Computed values

formula  symmetry  functional  e-ph coupling parameter λ from the r²SCAN meta-GGA
NiPdSi2  Pmc21  linear response in r2SCAN  0.31
Zr6ZnSn  Pm-3  linear response in r2SCAN  0.68
HfTaAlC  P63mc  linear response in r2SCAN  0.27
La5AsS4  I4/mmm  linear response in r2SCAN  0.35